First-principles data

The reaction O-H* + Ru(EtCp)2 → O-Ru(EtCp)* + EtCpH (Ru(EtCp)2 = bis(ethylcyclopentadienyl)ruthenium) at a full inhibitor layer of butyltrihydroxysilane (bound by Si(nBu)(OH)3 + H* → SiC4H11O2* + H2O; 2.8 per nm²), less one molecule per cell, on amorphous SiO2 surface with an OH density of 4.1 nm⁻² (supercell area of 1.45 nm²) was studied in r²SCAN+rVV10 (remark: not checked against measurements; one patch of a glass that a learned potential made; the separated products may be too high; the slab has a lower form), where its ΔE, separated reactants → separated products equals 1.40 eV.
Al randomly substituted for Ta in TaN [P-6m2] (Ta-site fraction 6%, overall site fraction 2.9/100) was studied in DFT-PBEsol, where its root-mean-square displacement of atoms from their ideal lattice positions equals 0.01 angstrom and its largest principal strain against the perfect crystal at equal volume (in any cell, uncertain by up to 2 points) equals 0.1 %.
the reaction W((CH3)3CN)(N(CH3)2)2* → W(N(CH3)2)2* + (CH3)3CN* on W(110) was studied in harmonic transition-state theory on RPBE//rev-vdW-DF2, where its log10(k_f/s⁻¹) at 200 °C equals -2.6, its log10(k_f/s⁻¹) at 300 °C equals 0.0, its log10(k_f/s⁻¹) at 400 °C equals 1.7 and its log10(k_rev/s⁻¹) at 300 °C, per site at unit coverages equals -11.2.
Within rev-vdW-DF2, SiH2N(CH3)2* on Si-terminated TaSi2(10-12) (remark: this method missed its lab check) is found to have a formation energy (gas-phase reference states: CH4, NH3, SiH4, H2) of -0.11 eV.
Within RPBE at r²SCAN's lattice, Ba on Hf's site next to interstitial H in monoclinic HfO2 [P21/c] (charge -3, C1 symmetry, local vibrational mode: the 2nd highest of 3) (remark: may depend on the cell's size and k-points) is found to have a harm. freq. of 1288 1/cm.
the aqueous cleavage of the Si-Si bond of Si(OH)3-SiH3 (a cluster model of silicon) by OH⁻ (2 further explicit waters, etchant at 1 mol/L, associative path) was studied in r²SCAN-D4/SMD//B3LYP-D4 (remark: this method missed its lab check), where its Gibbs energy change ΔG for forming the prereaction complex from the separated reactants at 25 °C equals -30.5 kJ mol⁻¹, its activation free energy ΔG‡ from the isolated reactants to TS1 at 25 °C (H transfer with formation of the Si-O bond) equals 18.1 kJ mol⁻¹, its G_rel of the 1st intermediate (adduct, T = 25 °C, referenced to separated reactants) equals 3.7 kJ mol⁻¹, its Gibbs free energy of TS2 (Si–Si bond cleavage) relative to the separated reactants at 25 °C equals 6.8 kJ mol⁻¹, its free energy of intermediate 2, with the bond cleaved and a new group on the centre, relative to the isolated reactants at 25 °C equals -33.3 kJ mol⁻¹ and its relative Gibbs energy of the third transition state (hydrogen transfer, 25 °C, separated reactants = 0) equals -37.5 kJ mol⁻¹.
Within optB88-vdW//rev-vdW-DF2, loss of one H atom from adsorbed CHOH to the surface, forming COH* and H*, on Si-terminated MoSi2(112) in the tetragonal phase (remark: not checked against measurements; the surface itself rearranges) is found to have a ΔE of reaction with adsorbates at infinite separation of -0.04 eV.
adsorbed Mo(HBr)(NH)Br on β-phase Mo2N(001) with a mixed Mo–N termination was studied in rev-vdW-DF2 (remark: this method missed its lab check; the program warned about an electronic state), where its ΔE_form (ref. Mo(s), HBr(g), NH3(g), H2(g)) equals -2.18 eV.
Within r²SCAN with semicore states, an O atom (bonded to 2 In and 1 Ga at 1.86 to 2.13 Å) in low-density a-InGaZnO4 model with ρ = 5.53 g·cm⁻³ (quenched structure 2, no defects) (remark: such values missed their lab check; a learned potential made the glass) is found to have a NQCC C_Q for ¹⁷O of 4.99 MHz.
Within transition-state theory on HSE06-D3(BJ)//r²SCAN+rVV10, the reaction Si2H6(g) → Si2H5* + H* (dissociative adsorption) at the two atoms of one dimer (bare Ge and bare Ge) on clean Ge(001)-(2×1) under −1.5% biaxial strain (surface supercell of 2.48 nm²) (remark: r2SCAN+rVV10 missed its lab check on barriers) is found to have a log10 of the gas-surface reaction rate in s⁻¹ per free site at a reactant gas pressure of 1 Torr and 300 °C of 2.2, a log10 of the gas-surface reaction rate in s⁻¹ per free site at a reactant gas pressure of 1 Torr and 400 °C of 2.1, a log10 of the gas-surface reaction rate in s⁻¹ per free site at a reactant gas pressure of 1 Torr and 500 °C of 2.1, a log10 of the rate coefficient in s⁻¹ for crossing the barrier out of the adsorbed state at 300 °C of 6.9, a log10 of the rate coefficient in s⁻¹ for crossing the barrier out of the adsorbed state at 400 °C of 7.7 and a log10 of the rate coefficient in s⁻¹ for crossing the barrier out of the adsorbed state at 500 °C of 8.3.
Ni_C in C [Fd-3m] was studied in DFT-r2SCAN, where its μ_Ni in the PAW sphere at defect charge state q = -2 equals 1.03 μ_B.
Within r²SCAN+rVV10//rev-vdW-DF2, the reaction Co(EtCp)2(g) + 5 H2(g) → Co(s) + 7 C2H4(g) (remark: this method missed its lab check, putting depositions too far uphill) is found to have an electronic energy change of the reaction, ΔE of 2.01 eV, a thermodynamic driving force as ΔG of reaction at 200 °C, each gas at 1 bar of 0.85 eV, a thermodynamic driving force as ΔG of reaction at 300 °C, each gas at 1 bar of 0.51 eV and a thermodynamic driving force as ΔG of reaction at 400 °C, each gas at 1 bar of 0.19 eV.
the H-transfer step from adsorbed SiH2OH to the Ru(0001) surface, SiH2OH* → SiHOH* + H* was studied in r²SCAN+rVV10//rev-vdW-DF2 (remark: the same calculation in rev-vdW-DF2 missed its lab check; a bond is so stretched that an adsorbate may be little more than its pieces), where its intrinsic activation energy of the surface step, from the adsorbed reactant equals 0.01 eV.
Within scalar-relativistic r²SCAN, an isolated pair of neutral Na and Hg atoms (lowest electronic state found, the interaction energy over the bare nuclei's repulsion) (remark: not checked against measurements) is found to have a screening function of the repulsive pair potential at 0.6 Å of 0.0352, a screening function of the repulsive pair potential at 0.7 Å of 0.0243, a screening function of the repulsive pair potential at 0.8 Å of 0.0172, a screening function of the repulsive pair potential at 0.9 Å of 0.0124, a screening function of the repulsive pair potential at 1 Å of 0.00902 and a screening function of the repulsive pair potential at 1.1 Å of 0.00655.
Within r²SCAN+rVV10, the reaction Si-O + H2O → Si-OH + H-O of one molecule with one Si-O bond in Na2Si2O5 (amorphous) (at one 1.57 Å bond picked for a low transition state, with the attacked Si bonded to 4 O, and the leaving O to 1 Si and 3 Na at angles of 92°, 100° and 147° to the bond, in the product) (remark: a learned potential made the glass; other bonds change too; the attacked bond doesn't fully break) is found to have a Bader effective charge of the Si being attacked of 3.24 e, a net atomic charge of the leaving O from Bader analysis of -1.47 e, a net Bader charge on the reacting molecule's O of -1.47 e and a q_Bader(transferred H) of 0.63 e.
Within r²SCAN-D4//PBE0-D3(BJ), the gas-phase reaction ZrEt4 + H2O → ZrEt3(OH) + C2H6 (remark: not checked against measurements; the reactants first form a complex; the barrier from the reactants' complex may be much higher) is found to have a one-step activation enthalpy at 298 K relative to the separated reactants of -33.4 kJ mol⁻¹.
Within CCSD(T)//PBE0-D3(BJ), the gas-phase reaction [ZnEtCl]2 → 2 ZnEtCl (remark: not checked against measurements) is found to have a reaction enthalpy for dissociation at 298 K of 71.0 kJ mol⁻¹.
Within ωB97M-V/SMD//B3LYP-D4, the reaction of the F⁻ anion with Ge(SiH3)F2–SiH3 (model compound for SiGe) that cleaves the Ge–Si linkage in water (3 added explicit waters, c(etchant) = 1 mol/L, along the associative path) (remark: this method missed its lab check; B3LYP-D4 and ωB97M-V disagree, so the saddle may be misplaced; ωB97M-V's barriers for Ge and SiGe are far above those from measured etch rates) is found to have an in vacuo electronic energy contribution to the free energy of activation at 25 °C of 23.9 kJ mol⁻¹, a continuum solvation contribution to the Gibbs energy of activation at 25 °C of 41.9 kJ mol⁻¹, a ZPE contribution to ΔG‡ at 25 °C of 6.6 kJ mol⁻¹, a thermal enthalpy component of the free energy barrier at 25 °C of -2.3 kJ mol⁻¹ and an entropic contribution (−TΔS‡) to the Gibbs free energy of activation at 25 °C of 61.4 kJ mol⁻¹.
Within r²SCAN+rVV10//rev-vdW-DF2, the loss of one I atom from adsorbed AlFI to the Al/Co-terminated CoAl(110) surface, leaving AlF* and I* (remark: this method puts whole depositions too far uphill; a bond is so stretched that an adsorbate may be little more than its pieces; the slab's lower magnetic state isn't used) is found to have a ΔE of reaction with adsorbates at infinite separation of -0.16 eV.
Within r²SCAN+rVV10, CF2 adsorbed on chlorinated rutile TiO2(110) with 2.6 terminal and 2.6 bridging Cl per nm² (molecular adsorption, coverage 0.87 nm⁻²) (remark: the gap nearly closes, so it's sensitive to the cell and method; a bond of the surface opens) is found to have a slab deformation energy of 4.96 eV, an adsorbate contribution to the deformation energy of 0.11 eV, an interaction energy between the deformed adsorbate and the deformed surface of -6.60 eV, a nonlocal dispersion component of E_ads of -0.18 eV, a ΔZPE_ads of 0.16 eV and a highest harmonic vibrational frequency of the adsorbate of 1774 1/cm.
C_i in monoclinic Ga2O3 (charge +3, spin 1/2, about Cs symmetry, nucleus: Ga with 6 O at 1.87 to 2.16 Å, 2.56 Å from the atom with the most spin) was studied in r²SCAN on HSE06 geometries (remark: this charge is never the stable one), where its spin-up minus spin-down electron count in the atom's Voronoi cell equals 0.012 electrons.
An O atom (bonded to 2 Ga and 1 Zn; 3.14 Å from the defect) at an O vacancy holding one H (charge +1; as H on metal; the missing O was bonded to 1 In and 2 Ga; nearest metals Ga at 2.0 Å, In at 2.0 Å, Ga at 2.4 Å, Ga at 3.5 Å and Zn at 3.5 Å) in a-InGaZnO (In:Ga:Zn = 2:3:1) was studied in DFT-r2SCAN (remark: not checked against measurements; a learned potential made the glass; without the cell's charged background, about 0.2 eV higher per unit of positive charge; with the core hole its sign may differ), where its O 1s BE shift (initial state only) vs. mean O BE of the defect-free film equals -0.29 eV and its defect-induced initial-state shift in the O 1s binding energy of the same atom equals 0.07 eV.
Within HSE06 on r²SCAN+rVV10 geometries, a proton bound to O at the 180° domain wall on (010) in polar orthorhombic (Pca21) Hf0.5Zr0.5O2 (with the tetragonal pattern reversed and the polar layers in register, which is locally Pbca, cations ordered in planes that alternate along c, charge +1, defect at (0.25, 0.75, 0.25) of the non-polar parent's cell, 3-fold O site, one defect per 53 Å² of wall, wall moving with oxygen crossing the cation plane) (remark: not checked against measurements) is found to have an activation energy for motion of an equal area of pristine domain wall of 0.849 eV.
An O atom (bonded to 1 In and 3 Zn; 3.08 Å from the defect) at an O vacancy (charge +2; the missing O was bonded to 2 In and 2 Zn; nearest metals In at 2.4 Å, Zn at 2.5 Å, Zn at 2.5 Å, In at 2.7 Å and Zn at 3.0 Å) in a-InGaZnO (In:Ga:Zn = 5:1:3) was studied in LAK on r²SCAN geometries (remark: such values missed their lab check; a learned potential made the glass), where its NQCC C_Q for ¹⁷O equals 1.90 MHz.
Within RPBE on r²SCAN+rVV10 geometries, Mn adatom on free-standing O-doped 1H-WS2 monolayer (one upper-face S replaced by O) (remark: the same calculation in r2SCAN+rVV10 missed its lab check) is found to have an adsorption energy at the most stable site, relative to the isolated atom (positive = bound) of 0.32 eV, a transition-state energy relative to the isolated atom, for passage through the sheet of 3.17 eV, an energy change from an adatom on the pristine sheet to the most stable site of -0.37 eV and an energy of the penetration transition state referenced to the adatom on the pristine sheet of 3.12 eV.
Within r²SCAN on r²SCAN+rVV10 geometries, an isolated slab with 8 metal-atom layers built from bulk non-polar Pbcn ZrO2 in the (011) orientation (top and bottom surfaces each with 3 H2O added per 38 Å², Miller indices of the 5.0 × 5.6 × 5.2 Å cell) (remark: not checked against measurements) is found to have a total energy of the corresponding bulk phase relative to the bulk m-phase (P21/c) of 125.9 meV per cation.
Within HSE06-D3(BJ)//r²SCAN+rVV10, the reaction N-H* + butanal → N-(butanal·H)* on AlN(0001) slab in which three of every four top aluminum atoms carry NH2 and the fourth carries NH3 (supercell area of 1.00 nm²) (remark: r2SCAN+rVV10 missed its lab check on barriers; a lower, reacted state exists; the polar slab has an unscreened field) is found to have a surface reaction barrier starting from the adsorbed state of 0.73 eV.
Within DFT-r2SCAN, an O vacancy in amorphous In-Ga-Zn oxide (In:Ga:Zn = 1:1:2) (162-atom sample no. 8) (remark: a learned potential made the glass; not checked against measurements; the RPA puts such levels lower in energy) is found to have a (+2/0) charge transition level below the conduction band minimum, between the most stable site of each charge state of -0.25 eV.
Within DFT-HSE06, a Hf atom (bonded to 5 O at 1.95 to 2.15 Å and 1 F at 2.17 Å; bonded to the added F; 1.5 Å into the amorphous HfO2 from the interface) at an O vacancy with added F (charge +1; 0.6 Å into the amorphous In3GaZn2O8 from the interface) in a stack of bilayer of a-HfO2 on top of a-In3GaZn2O8 (remark: one small model of the interface; includes a wider rearrangement of the stack) is found to have an IAO-derived net atomic charge q(Hf) in the ground state of 1.58 e.
Sn on Si's site next to Zn on Si's site in diamond cubic Si [Fd-3m] (charge -1, spin 1/2, about C3v symmetry, nucleus: Si with 4 Si at 2.35 to 2.36 Å, 3.91 Å from the atom with the most spin, mean of 3 alike) was studied in r²SCAN on HSE06 geometries, where its spin-up minus spin-down electron count in the atom's Voronoi cell equals 0.029 electrons.
the gas-phase dissociative electron attachment e⁻ + InMe2(CH2SiMe3) → InMe(CH2SiMe3) + CH3⁻ was studied in r²SCAN-D4//ωB97X-D3(BJ) (remark: not checked against measurements), where its reaction threshold energy from thermochemistry at 0 K equals 2.54 eV.
A freestanding 1.82-nm-thick (111)-oriented thin film of IrAl [Pm-3m] (thickness 21 atomic layers, two Al-terminated surfaces, T = 300 K, I ∥ [1-21]) was studied in DFT-r2SCAN (remark: not checked against measurements), where its ballistic Landauer conductance per unit width at μ − E_F = -0.2 eV equals 11.3 G₀/nm, its ballistic Landauer conductance per unit width at μ − E_F = -0.1 eV equals 9.54 G₀/nm, its ballistic Landauer conductance per unit width at μ − E_F = +0.1 eV equals 7.98 G₀/nm and its ballistic Landauer conductance per unit width at μ − E_F = +0.2 eV equals 6.91 G₀/nm.